DFT results

Task: estimate the HSE06 on r2SCAN geometries result for BAs (F-43m) with a substitutional germanium concentration of 1.1×10²¹ cm⁻³ (3.12% of the arsenic sublattice) (periodic array of neutral dopants, at the undoped r2SCAN lattice, no spin-orbit coupling) (remark: not checked against measurements).
Answer: penetration of the Fermi level into the valence band 0.378 eV and Fermi level position below the conduction band minimum 2.102 eV

Task: estimate the HSE06+D3(BJ) result for an O vacancy with added Cl near the interface of amorphous Al2O3 on monolayer MoS2 (1.5 Å into the amorphous Al2O3 from interface 1) (remark: one site in one model).
Answer: total spin moment in charge state +1 0.00 Bohr magnetons, d_min of the Cl atom (bond to Al, q = +1) 2.241 Å and IAO-based partial atomic charge on Cl at total charge +1 -0.20 e

Q: What does RPBE give for S-for-Cu substitution at the coincidence-site-lattice interface of θ-CuAl2(001) (Al-terminated) and α-quartz SiO2(0001) (O-terminated) (one solute atom per 1.08 nm², matched at 3:5 surface cells, rotated by 15°, SiO2 strained by 3.5% and -0.4%) (remark: not checked against measurements; an idealized interface, with no sites tried inside the SiO2; the partner has distorted; the solute relaxes over 1 Å off that site)?
A: The segregation energy from its most stable form, off the lattice sites beside an empty Cu site, in bulk CuAl2 (negative if bound) (most stable site) is -2.11 eV.

Task: estimate the PBEsol result for diffusion of the pair of substitutional Zr and a vacancy on Al sites along the Σ3 (112)[1-10] symmetric tilt grain boundary in L12 Al3Sc (remark: not checked against measurements).
Answer: energy change on moving the defect from bulk Al3Sc to the boundary (negative if energetically favourable) -2.22 eV

Q: What does LAK on r2SCAN geometries give for an In atom (neighbours O at 2.06, 2.09, 2.13, 2.15 and 2.42 Å; nearest metal In at 3.15 Å; 2.48 Å from the defect) at an O vacancy with one H 3.6 Å away (charge 0; as H on metal; the missing O was bonded to 4 In; the metals nearest to the vacant site are In at 2.0 Å, In at 2.2 Å, In at 2.4 Å, In at 2.5 Å and In at 3.5 Å) in amorphous ternary oxide containing indium and zinc in a mole ratio of 5 to 1 (remark: not checked against measurements; a learned potential made the glass; it may ionize in a larger cell; the isotropic part lacks core polarization; this form is never the stable one in HSE06)?
A: The isotropic ¹¹⁵In HFCC is 143 MHz, the ¹¹⁵In A-tensor principal value (smallest by absolute value) is 140 MHz, the principal ¹¹⁵In hyperfine coupling constant of intermediate magnitude is 142 MHz and the ¹¹⁵In hyperfine coupling tensor principal component (largest in magnitude) is 147 MHz.

Task: estimate the r2SCAN on HSE06 geometries result for Au_i in sapphire (Al2O3) (charge 0, spin 1/2, about C1 symmetry, nucleus: Al with 5 O at 1.77 to 1.99 Å, 2.41 Å from the atom with the most spin) (remark: this charge is never the stable one).
Answer: spin-up minus spin-down electron count in the atom's Voronoi cell 0.035 electrons

Q: What does DD-PBE0 on HSE06 geometries give for the P_Si–Y_Zr complex in zircon-type O4SiZr (charge +1, spin 1/2, about Cs symmetry, nucleus: Y with 8 O at 2.20 to 2.50 Å, part of the defect, 2.5 Å from the atom with the most spin)?
A: The spin-up minus spin-down electron count in the atom's Voronoi cell is -0.005 electrons.

Task: estimate the r2SCAN result for an In atom (with a share of the trapped electrons; neighbours O at 2.20, 2.22, 2.23 and 2.25 Å; nearest metal In at 2.91 Å; 1.82 Å from the defect) at an O vacancy with one H 2.5 Å away (charge -1; as H on metal; the missing O was bonded to 2 In, 1 Ga and 1 Zn; the metals nearest to the vacant site are In at 1.8 Å, In at 1.9 Å, In at 2.7 Å, In at 3.3 Å and Ga at 3.6 Å) in amorphous indium gallium zinc oxide with an atomic ratio of In:Ga:Zn = 5:1:3 (remark: such values missed their lab check, which had only other elements; a learned potential made the glass; it may ionize in a larger cell; metals trap two of the electrons, and in HSE06 such forms are almost never as stable as charge +1).
Answer: C_Q(¹¹⁵In) 237 MHz and electric-field-gradient (EFG) asymmetry η 0.65

Task: estimate the HSE06-D3(BJ)//r2SCAN+rVV10 result for the reaction N-H* + Si3H8 → N-SiH2(SiH3)* + SiH4 (first ligand exchange) on β-phase Si3N4(0001) at coverages of 6.0 NH2 nm⁻² and 6.0 NH nm⁻² (1.50 nm² cell) (remark: the saddle covers only part of the step).
Answer: calculated thin-slab band gap including surface states at the transition state 3.94 eV

Task: estimate the transition-state theory on HSE06-D3(BJ)//r2SCAN+rVV10 result for the etch step Br2(g) → Br (held as an anion, near the surface but with no covalent bond to it) + Br (on a further Si and a further Si), with the surface's Si-Si parted (the first reaction of Br2 near the Si-Si back bond of (*Si)2(*SiH)SiBr) on Si(100)-2×1 with the dangling bond of every dimer atom saturated by one H (1.18 nm² cell) (remark: r2SCAN+rVV10 missed its lab check on barriers; another bond may react more easily).
Answer: log10 reaction rate (s⁻¹ per free site, from gas, 1 Torr, 25 °C) -0.2, log10 reaction rate (s⁻¹ per free site, from gas, 1 Torr, 250 °C) 0.6, log10 reaction rate (s⁻¹ per free site, from gas, 1 Torr, 600 °C) 1.1, log10 k (k in s⁻¹, reaction from the adsorbed state, 25 °C) 3.4, log10 k (k in s⁻¹, reaction from the adsorbed state, 250 °C) 7.0 and log10 k (k in s⁻¹, reaction from the adsorbed state, 600 °C) 8.9

Q: What does r2SCAN+rVV10 give for a free-standing (01-11) film of 6 cation layers cut from hexagonal (P-3m1) La2O3 (indexed on a 3.9 × 3.9 × 6.1 Å cell, 2×1 cell, with 1 × (O replaced by 2 Cl) on each face per 55 Å² cell) (remark: not checked against measurements)?
A: The mean bond distance from surface O to its 4 nearest-neighbor cations is 2.44 Å and the average Bader charge of 4-fold coordinated surface O is -1.37 e.

Q: What does HSE06 give for a-In2O3 containing one V_O (remark: a learned potential made the glass; not checked against measurements; some of HISS's saddles weren't converged)?
A: The SD across samples of the long-range migration barrier (from the deepest site), charge +2 is 0.18 eV.

Task: estimate the r2SCAN on HSE06 geometries result for Y on Hf's site next to interstitial H in HfO2 (space group Pca21) (charge +1, spin 1/2, about C1 symmetry, nucleus: O with 2 Hf at 2.10 to 2.15 Å, 1 O at 2.36 Å and 1 Y at 2.39 Å, with the most spin) (remark: the electron may be partly the host's own; in a test radical the isotropic part was over 25% off the all-electron value).
Answer: a_iso(¹⁷O) -76.0 MHz and A_dip(¹⁷O) (A∥ = A_iso + 2A_dip) -86.5 MHz

Q: What does RPBE//r2SCAN+rVV10 give for the reaction SiCl2* → SiCl* + Cl* (decomposition of an adsorbed fragment; the group's Cl moves to a surface Si atom that is two bonds from its site) bridging the two atoms of one dimer (Si and Si) on otherwise clean pseudomorphic Si0.5Ge0.5(001)-2×1 on Si (−2.0% in-plane strain) (2.36 nm² cell) (remark: r2SCAN+rVV10 missed its lab check on barriers; may be too high, as neighbouring dimers tilt alike at a saddle; one random arrangement of the alloy)?
A: The energy barrier is 0.44 eV.

Q: What does rev-vdW-DF2 give for MoH2Cp2 adsorbed on Si-terminated tetragonal MoSi2(112) precovered with 7.3 H per nm² (1.65 nm² cell) (remark: the surface itself rearranges)?
A: The net QTAIM charge on the adsorbate is 0.23 e, the work function shift upon adsorption is -1.45 eV and the top harmonic vibrational frequency of the adsorbed species is 3166 cm^-1.

Task: estimate the ωB97M-V/C-PCM//B3LYP-D4 result for the attack of H3PO4(aq) that breaks the Si–N bond of Si(OH)3-NHSiH3 (a cluster representing silicon nitride) (4 further explicit waters, etchant at 1 mol/L, associative path) (remark: this method missed its lab check; the change with temperature is unreliable; ωB97M-V's Si-N barriers are far below those from measured etch rates).
Answer: common logarithm of the transition-state theory (TST) rate per bond per second in 1 molar etchant at 80 °C 5.7 and common logarithm of the transition-state theory (TST) rate per bond per second in 1 molar etchant at 160 °C 5.1